DFT results

non-crystalline Al2O3 with 7.2 F atoms per square nanometre, reaction Al(CH3)* + F* + CH4(g) → Al(CH3)2* + HF(g) at a top Al atom (originally bonded to 2 O and 2 F), lateral cell area of 1.11 nm²
functional: RPBE//r²SCAN+rVV10
remark: not checked against measurements; a state may be metastable; one patch of a glass that a learned potential made; the surface is metastable, as it has a lower form
reaction energy for uptake of the ligand: 2.15 eV

bare bixbyite In2O3(111) surface, reaction In* + Hdmae(g) → In(dmae)* + H* (on O) (dmae = 2-dimethylaminoethoxide) at a top In atom (originally bonded to 5 O), lateral cell area of 1.78 nm²
functional: RPBE//r²SCAN+rVV10
remark: not checked against measurements
reaction energy for uptake of the ligand: -0.73 eV

β-ZrF4(100) with one additional formula unit of ZrF4, reaction Zr(Me2amd)* + F* + H(Me2amd)(g) → Zr(Me2amd)2* + HF(g) (Me2amd = N,N'-dimethylacetamidinate) at the added Zr atom (originally bonded to 6 F), lateral cell area of 1.54 nm²
functional: rev-vdW-DF2//r²SCAN+rVV10
remark: not checked against measurements
reaction energy for uptake of the ligand: 0.20 eV

α-AlF3(01-12) with one added AlF3 unit, reaction AlH* + F* + H2(g) → AlH2* + HF(g) at the added Al atom (originally bonded to 5 F), 1.92 nm² cell
functional: ωB97M-V//r²SCAN+rVV10
remark: not checked against measurements; a state may be metastable
reaction energy for uptake of the ligand: 2.24 eV

fluorinated monoclinic ZrO2(-111), with 18.0 F per nm², reaction Zr(NH3)* + NH3(g) → Zr(NH3)2* at a top Zr atom (originally bonded to already come out onto the surface, 6.4 Å from its site, and has 6 F), in a rebuilt form of the surface, 1.33 nm² cell
functional: HSE06-D3(BJ)//r²SCAN+rVV10
remark: not checked against measurements; includes a rearrangement of the surface; the surface has many rebuilt forms, and lower ones may exist; the surface is metastable, as it has a lower form
reaction energy for uptake of the ligand: -1.54 eV

HfF4(100) carrying one additional HfF4 formula unit, reaction Hf* + TMEDA(g) → Hf(TMEDA)* (TMEDA = tetramethylethylenediamine) at the added Hf atom (originally bonded to 6 F), lateral cell area of 1.52 nm²
functional: ωB97M-V//r²SCAN+rVV10
remark: not checked against measurements
reaction energy for uptake of the ligand: -3.04 eV

HfF4(100), reaction Hf(CH3)3* + F* + CH4(g) → Hf(CH3)4* + HF(g) at a top Hf atom (originally bonded to 6 F), lateral cell area of 1.52 nm²
functional: rev-vdW-DF2//r²SCAN+rVV10
remark: not checked against measurements
reaction energy for uptake of the ligand: 2.94 eV

fluorinated β-Ga2O3 (010) surface with an F coverage of 11.6 nm⁻², reaction Ga(OCH3)2* + F* + Si(CH3)3(OCH3)(g) → Ga(OCH3)3* + SiF(CH3)3(g) at a top Ga atom (originally bonded to 3 F and 2 O), lateral cell area of 1.37 nm²
functional: HSE06-D3(BJ)//r²SCAN+rVV10
remark: not checked against measurements; a state may be metastable; the surface is metastable, as it has a lower form
reaction energy for uptake of the ligand: -0.41 eV

chlorinated monoclinic HfO2(-111), with 9.2 Cl per nm², reaction Hf* + Cl* + H2(g) → HfH* + HCl(g) at a top Hf atom (originally bonded to 4 O and 3 Cl), 1.31 nm² cell
functional: r²SCAN+rVV10
remark: not checked against measurements; includes the strain of a crowded layer; may include a rearrangement of the surface
reaction energy for uptake of the ligand: 0.78 eV

CoCl2(10-14), reaction Co* + Cl* + H2(g) → CoH* + HCl(g) at a top Co atom (originally bonded to 5 Cl), lateral cell area of 1.49 nm²
functional: RPBE//r²SCAN+rVV10
remark: not checked against measurements; another spin state is close in energy
reaction energy for uptake of the ligand: 1.23 eV

bare anatase TiO2(101), reaction Ti(HCOO)* + HCOOH(g) → Ti(HCOO)2* + H* (on O) at a top Ti atom (originally bonded to 5 O), lateral cell area of 1.55 nm²
functional: ωB97M-V//r²SCAN+rVV10
remark: not checked against measurements; a state may be metastable
reaction energy for uptake of the ligand: -1.01 eV

ZnF2(110), reaction Zn(OCH3)* + F* + CH3OH(g) → Zn(OCH3)2* + HF(g) at a top Zn atom (originally bonded to 5 F), lateral cell area of 1.65 nm²
functional: rev-vdW-DF2//r²SCAN+rVV10
remark: not checked against measurements
reaction energy for uptake of the ligand: 0.09 eV

non-crystalline SiO2 with 4.1 F atoms per square nanometre, reaction Si* + F* + C2H6(g) → Si(C2H5)* + HF(g) at a top Si atom (originally bonded to 3 O and 1 F), lateral cell area of 1.45 nm²
functional: r²SCAN+rVV10
remark: not checked against measurements; one patch of a glass that a learned potential made
reaction energy for uptake of the ligand: 1.48 eV

SrF2(111), reaction Sr* + F* + CH4(g) → Sr(CH3)* + HF(g) at a top Sr atom (originally bonded to 7 F), 1.29 nm² cell
functional: ωB97M-V//r²SCAN+rVV10
remark: not checked against measurements
reaction energy for uptake of the ligand: 3.13 eV

Cu(111) with a single adatom, reaction Cu(acac)* + Hacac(g) → Cu(acac)2* + 0.5 H2(g) at the added Cu atom (originally bonded to 3 Cu), lateral cell area of 1.37 nm²
functional: r²SCAN+rVV10
remark: not checked against measurements; crowded by its periodic images
reaction energy for uptake of the ligand: -0.67 eV

rutile SnO2(110) fluorinated to a coverage of 9.3 F atoms/nm², reaction Sn* + F* + Al(CH3)3(g) → Sn(CH3)* + AlF(CH3)2(g) at a top Sn atom (originally bonded to 5 O and 1 F), lateral cell area of 1.29 nm²
functional: ωB97M-V//r²SCAN+rVV10
remark: not checked against measurements; a state may be metastable; sensitive to the slab's thickness
reaction energy for uptake of the ligand: -1.68 eV

fluorinated m-ZrO2(-111) with 18.0 F/nm², reaction Zr* + F* + H(Me2amd)(g) → Zr(Me2amd)* + HF(g) (Me2amd = N,N'-dimethylacetamidinate) at a top Zr atom (originally bonded to already come out onto the surface, 6.4 Å from its site, and has 6 F), rebuilt surface geometry, in-plane cell area 1.33 nm²
functional: r²SCAN+rVV10
remark: not checked against measurements; includes a rearrangement of the surface; the surface has many rebuilt forms, and lower ones may exist; the surface is metastable, as it has a lower form
reaction energy for uptake of the ligand: -0.20 eV